Calculated properties

cubic TiN (Fm-3m), cleavage along a (100) plane doped with Ir at Ti sites, areal density of Ir 2.79 per nm² (1 every 4 planar primitive cells), neutral cell, cleaved between layers 2.12 Å apart with Ti and N outermost on each face, Ir on the surface after separation and relaxation / r²SCAN / Ir Bader charge: 0.53 e / minimum Ir-N distance: 2.166 Å / signed perpendicular distance Δz of Ir above the outermost atom of the host: 0.02 Å
(111) surface of iridium with 25% of its fcc hollows occupied by oxygen in a 2×2 superstructure, surface Ir atom (bonded to 9 Ir, and to Br of the adsorbate; 1.2 Å below the adsorbate-free surface's top heavy atom; one of 4 alike) beside reacted SiBr4 (split into Br2Si (on Ir and O) and 2 × Br (on Ir)), coverage 0.98 × 10¹⁴ cm⁻² / r2SCAN on r2SCAN+rVV10 geometries (remark: other products may be lower) / Ir Bader charge (ground state): 0.02 e / final-state Bader charge of Ir, including the core-hole charge: -0.14 e / spread of initial-state Ir 4f7/2 binding-energy shifts over like sites (maximum minus minimum): 0.25 eV
an extra Ir atom in organosilicate glass (SiCOH) with one methyl group to three Si, charge +1, mean over cells / r²SCAN (remark: the glass is a bond-switching model) / atoms-in-molecules charge of Ir in the pre-migration state: 0.04 e / total magnetization at the starting point of the migration path: 0.0 μ_B / shortest interatomic distance to Ir in the initial state of migration: 1.54 Å / strain energy of the glass in the initial state of migration: 8.71 eV
amorphous Hf2Si2O5N2 with one added Ir atom, q = +1, average of the lowest-energy sites of the cells / r²SCAN (remark: a learned potential made the glass) / q_Bader(Ir): 0.43 e / total magnetic moment: 0.0 μ_B
amorphous Sc2O3 with one added Ir atom, +1 charge state, average over supercells / r²SCAN (remark: a learned potential made the glass) / atoms-in-molecules charge of Ir in the pre-migration state: 0.41 e / total magnetization at the starting point of the migration path: 0.0 μ_B / shortest interatomic distance to Ir in the initial state of migration: 2.00 Å / strain energy of the glass in the initial state of migration: 2.23 eV
Ta2N (P-31m), Ir migration by the vacancy mechanism, on Ta's site, paired with a vacancy of Ta / r²SCAN / QB(Ir, TS) from Bader charge analysis: -0.74 e / transition-state iridium magnetic moment: 0 μ_B / relaxation volume ΔV_rel at the transition state: -1.9 Å3 / shortest Ir–N separation in the transition-state geometry: 2.02 Å
NiSi2 (Fm-3m), Ir migration by the vacancy mechanism, starting from Ir on Si's site and a vacancy of Si, whose lowest pair has Ir moved to Ni's site / r²SCAN / Bader charge of Ir in the lowest-energy configuration: -2.28 e / Ir magnetic moment in the lowest-energy configuration: 0 μ_B / relaxation volume Ω_rel of the lowest-energy state: -7.7 Å3 / shortest Ir-Si distance in the lowest-energy state: 2.33 Å / shortest Ir-Ni distance in the lowest-energy state: 2.66 Å
tetragonal TiAlN2 (I4_1/amd), Ir-for-Al substitution, chemically ordered alloy / r²SCAN / Ir Bader charge: 0.99 e / Ir magnetic moment: 0 μ_B / defect relaxation volume: 4.1 Å3 / minimum Ir-N distance: 2.09 Å